Task: estimate the r2SCAN on HSE06 geometries result for an Y_Ge center in alpha-quartz germania (No. 152) (charge 0, spin 1/2, about C1 symmetry, nucleus: O with 1 Ge at 1.70 Å and 1 Y at 2.08 Å, 2.87 Å from the atom with the most spin) (remark: a lower, rearranged state exists; in a test radical the isotropic part was over 25% off the all-electron value).
Answer: ¹⁷O isotropic hyperfine coupling constant -16.5 MHz and ¹⁷O dipolar hyperfine coupling T (A∥ = a_iso + 2T) -14.9 MHz

Q: What does r2SCAN on HSE06 geometries give for the (F_O + Ca_Y) complex in cubic yttria (charge +1, spin 1/2, on the Y site with 6 O at a mean 2.28 Å, about C1 symmetry, nucleus: O with 3 Y at 2.31 to 2.55 Å and 1 Ca at 2.48 Å, with the most spin) (remark: in a test radical the isotropic part was over 25% off the all-electron value)?
A: The ¹⁷O isotropic hyperfine coupling constant is -70.0 MHz and the ¹⁷O dipolar hyperfine coupling T (A∥ = a_iso + 2T) is -94.5 MHz.

Task: estimate the PBEsol on HSE06 geometries result for the (Fe_Ga + Cl_O) complex in beta-gallium(III) oxide (No. 12) (charge +1, spin 5/2, on the O site with 3 Ga at a mean 1.91 Å and the Ga site with 6 O at a mean 2.00 Å, about C1 symmetry, nucleus: O with 2 Ga at 1.84 to 1.85 Å and 1 Fe at 1.93 Å, 1.93 Å from the atom with the most spin).
Answer: ¹⁷O isotropic hyperfine coupling constant -16.2 MHz, ¹⁷O dipolar hyperfine coupling T (A∥ = a_iso + 2T) 2.10 MHz, ¹⁷O quadrupole coupling constant 5.12 MHz and site spin magnetisation (Voronoi-cell integration) 0.174 electrons

Task: estimate the hybrid DFT (HSE06) result for the (N_O + Ga_Hf) complex in HfZrO4 (HZO) (No. 7) (polar orthorhombic phase, Hf and Zr in alternate (001) planes, charge -1, spin 1/2, on the O site with 2 Hf and 1 Zr at a mean 2.11 Å, about C1 symmetry, nucleus: O with 1 Hf at 2.03 Å and 2 Zr at 2.03 to 2.13 Å, 2.91 Å from the atom with the most spin) (remark: this charge is never the stable one).
Answer: ¹⁷O isotropic hyperfine coupling constant -6.80 MHz, ¹⁷O dipolar hyperfine coupling T (A∥ = a_iso + 2T) -2.79 MHz, ¹⁷O quadrupole coupling constant -0.92 MHz, EFG asymmetry (Vxx − Vyy)/Vzz 0.83, site spin magnetisation (Voronoi-cell integration) 0.016 electrons and net s-electron spin within the atom's projector augmented-wave sphere 0.001 electrons

Task: estimate the DD-PBE0 on HSE06 geometries result for an Ir_Zn center in wurtzite zinc oxide (No. 186) (charge +2, spin 1/2, about Cs symmetry, nucleus: O with 1 Ir at 1.92 Å and 3 Zn at 2.03 to 2.11 Å, 1.92 Å from the atom with the most spin) (remark: sensitive to the k-mesh).
Answer: ¹⁷O isotropic hyperfine coupling constant -23.8 MHz, ¹⁷O dipolar hyperfine coupling T (A∥ = a_iso + 2T) -16.3 MHz, ¹⁷O quadrupole coupling constant 5.28 MHz and site spin magnetisation (Voronoi-cell integration) 0.089 electrons

Task: estimate the DD-PBE0 on HSE06 geometries result for La on Hf's site next to a vacancy of O in HfSiO4 (I41/amd) (charge +2, spin 1/2, about C1 symmetry, nucleus: O with 1 Si at 1.65 Å and 2 Hf at 2.10 to 2.88 Å, with the most spin) (remark: the defect's images may have set the spin's place).
Answer: ¹⁷O isotropic hyperfine coupling constant -55.7 MHz, ¹⁷O dipolar hyperfine coupling T (A∥ = a_iso + 2T) -96.9 MHz, ¹⁷O quadrupole coupling constant -10.0 MHz and site spin magnetisation (Voronoi-cell integration) 0.594 electrons

Q: What does DD-PBE0 on HSE06 geometries give for Pt on Al's site in α-Al2O3 (R-3c) (charge -1, spin 1, about C3 symmetry, nucleus: O with 3 Al at 1.79 to 1.92 Å and 1 Pt at 2.09 Å, 2.09 Å from the atom with the most spin, mean of 3 alike)?
A: The ¹⁷O isotropic hyperfine coupling constant is -33.9 MHz, the ¹⁷O dipolar hyperfine coupling T (A∥ = a_iso + 2T) is -8.45 MHz, the ¹⁷O quadrupole coupling constant is 2.39 MHz and the site spin magnetisation (Voronoi-cell integration) is 0.092 electrons.

Q: What does DD-PBE0 on HSE06 geometries give for the (V_O + W_Hf) complex in monoclinic hafnia (No. 14) (charge -1, spin 3/2, on the O site with 3 Hf at a mean 2.08 Å, about C1 symmetry, nucleus: O with 3 Hf at 2.08 to 2.14 Å, 2.82 Å from the atom with the most spin)?
A: The ¹⁷O isotropic hyperfine coupling constant is -5.70 MHz, the ¹⁷O dipolar hyperfine coupling T (A∥ = a_iso + 2T) is -1.01 MHz, the ¹⁷O quadrupole coupling constant is 1.66 MHz and the site spin magnetisation (Voronoi-cell integration) is 0.029 electrons.

Q: What does hybrid DFT (HSE06) give for the (Cu_i + Zr_Si) complex in alpha-quartz silica (No. 154) (charge +2, spin 1/2, about C1 symmetry, nucleus: O with 2 Si at 1.62 to 1.65 Å, 2.62 Å from the atom with the most spin)?
A: The ¹⁷O isotropic hyperfine coupling constant is -9.58 MHz, the ¹⁷O dipolar hyperfine coupling T (A∥ = a_iso + 2T) is -2.45 MHz, the ¹⁷O quadrupole coupling constant is -4.96 MHz, the EFG asymmetry (Vxx − Vyy)/Vzz is 0.70, the site spin magnetisation (Voronoi-cell integration) is 0.011 electrons and the net s-electron spin within the atom's projector augmented-wave sphere is 0.001 electrons.

Q: What does hybrid DFT (HSE06) give for F on O's site next to Si on Zr's site in monoclinic ZrO2 (P21/c) (charge 0, spin 1/2, on the O site with 4 Zr at a mean 2.21 Å, about C1 symmetry, nucleus: O with 1 Si at 1.67 Å and 2 Zr at 2.13 to 2.20 Å, 1.67 Å from the atom with the most spin) (remark: this charge is never the stable one)?
A: The ¹⁷O isotropic hyperfine coupling constant is -55.3 MHz, the ¹⁷O dipolar hyperfine coupling T (A∥ = a_iso + 2T) is -10.1 MHz, the ¹⁷O quadrupole coupling constant is -2.91 MHz, the EFG asymmetry (Vxx − Vyy)/Vzz is 0.56, the site spin magnetisation (Voronoi-cell integration) is 0.061 electrons and the net s-electron spin within the atom's projector augmented-wave sphere is 0.006 electrons.

Task: estimate the r2SCAN on HSE06 geometries result for an Ir_Ti center in rutile titanium dioxide (charge +2, spin 3/2, about D2h symmetry, nucleus: O with 3 Ti at 1.93 to 2.00 Å, 3.5 Å from the atom with the most spin, mean of 4 alike) (remark: in a test radical the isotropic part was over 25% off the all-electron value).
Answer: ¹⁷O isotropic hyperfine coupling constant -0.44 MHz and ¹⁷O dipolar hyperfine coupling T (A∥ = a_iso + 2T) -0.65 MHz

Task: estimate the DD-PBE0 on HSE06 geometries result for the (V_In + Hf_In) complex in bixbyite indium(III) oxide (No. 206) (charge -1, spin 1/2, on the In site with 6 O at a mean 2.18 Å and the In site with 6 O at a mean 2.19 Å, about C1 symmetry, nucleus: O with 4 In at 2.14 to 2.27 Å, 2.67 Å from the atom with the most spin) (remark: this charge is never the stable one).
Answer: ¹⁷O isotropic hyperfine coupling constant -3.54 MHz, ¹⁷O dipolar hyperfine coupling T (A∥ = a_iso + 2T) -7.61 MHz, ¹⁷O quadrupole coupling constant 1.67 MHz and site spin magnetisation (Voronoi-cell integration) 0.039 electrons

Q: What does r2SCAN on HSE06 geometries give for a Fe_Mg center in B1 magnesium oxide (charge 0, spin 2, about C2h symmetry, nucleus: O with 5 Mg at 2.06 to 2.10 Å and 1 Fe at 2.15 Å, 2.15 Å from the atom with the most spin, mean of 4 alike) (remark: in a test radical the isotropic part was over 25% off the all-electron value)?
A: The ¹⁷O isotropic hyperfine coupling constant is -11.1 MHz and the ¹⁷O dipolar hyperfine coupling T (A∥ = a_iso + 2T) is -2.03 MHz.